At the r²SCAN+rVV10 level, tetragonal NbGa₃ (001)/cubic AlAs (100) (remark: this method failed a lab check: work of separation) shows a work of separation of 1.85 J/m².